{"compound": "aluminum nitride (AlN)", "space_group": "R3m", "system": "substitutional arsenic impurity at the nitrogen site (AsN) (site 2 of 5), 1 of 35 replaced", "method": "PET-OMat-S (machine-learned potential)", "substitution energy [eV]": 5.19}